formula & symmetry & expt. & functional & E_f [eV atom⁻¹] \\
\hline
BaS2Sn & P21/c & - & r²SCAN+rVV10 & -1.5 \\
AlCu2Tm6 & Immm & - & r²SCAN+rVV10 & -0.3 \\
RuSb3Th5 & P63/mcm & - & r²SCAN+rVV10 & -0.9 \\
Ir2RuTe6 & C2/m & - & r2SCAN & -0.3 \\
AlCaO4Sm & I4mm & - & r²SCAN+rVV10 & -3.6 \\
CdRh2O4 & Fd-3m & - & r2SCAN & -1.1 \\
SnTa2W & P42/mmc & - & r2SCAN & 0.0 \\
La17O36Sc6W & P1 & - & HSE06 & -3.5 \\
As7F48In8Sb & R-3 & - & r2SCAN & -2.3 \\
InNaTe2 & I4/mcm & - & HSE06+D3 & -0.7 \\
ordered Sc0.25Ga0.75N & Cm & - & r2SCAN & -0.9 \\
Ti4ZnAl5 & P4/m & - & r2SCAN & -0.4 \\
IrSiTi & Pnma & - & r2SCAN & -1.1 \\
F48Mo7Nb & Immm & - & HSE06+D3 & -2.4 \\
LiLaSe2 & R-3m & - & r2SCAN & -2.0 \\
AgPtS2Sb & Cmc21 & - & r2SCAN & -0.4 \\
Ga16La16O47Se & C2 & - & HSE06 & -2.7 \\
Ga3RuY & Pm-3m & - & r2SCAN & -0.6 \\
GaPSe2S2 & P21/c & - & r²SCAN+rVV10 & -0.4 \\
Co2InTh2 & Cmmm & - & r²SCAN+rVV10 & -0.3 \\
Ba2SrUO6 & Fm-3m & Ba2SrUO6 (perovskite type): formation enthalpy = -3257.3 kJ/mol (298.15 K, solution calorimetry) & r2SCAN & -3.3 \\
Al3RuSc2 & P63/mmc & - & r2SCAN & -0.7 \\
Hg2SnSiP4 & I-4 & - & r²SCANh & -0.1 \\
Zr4Al3 & P6/mmm & - & r2SCAN & -0.5 \\